Calculated properties

r2SCAN meta-GGA gives a phenacite-type lithium tungstate(3-1-21) slab a surface energy of 0.51 J/m2.
r2SCAN+rVV10 predicts that a KNbTe2(10-13) slab [No. 194] (remark: may be polar) has a surface energy of 0.49 J/m2.
r2SCAN meta-GGA predicts that a Ru3Nb5O16(1 0 0) slab [No. 113] has a surface energy of 1.32 J/m2.
r2SCAN meta-GGA gives the (113) surface of Cu4SiP11 [P-4] a surface energy of 0.79 J/m2.
r2SCAN meta-GGA predicts that an Ag15Cd4O20(0001) slab [No. 161] has a surface energy of 0.80 J/m2.
r2SCAN meta-GGA predicts that the (10-10) surface of Hf3GeN2 [P63/mmc] has a surface energy of 1.69 J/m2.
r2SCAN meta-GGA predicts that a NiCu2Au5(1 0 3) slab [No. 123] has a surface energy of 1.17 J/m2.
r2SCAN meta-GGA gives an ErMgAg(11-21) slab [No. 189] (alternate slab termination) a surface energy of 1.12 J/m2.